First-principles data

tetragonal Ca2FeNbO6 in P4/mmm, #123 by PBEsol -> cell volume per atom 11.6 Å³/atom
monoclinic CdZn3Se3Te in Cm, #8, -3.6% strain applied along the [010] axis by PBE -> cell volume per atom 26.4 Å³/atom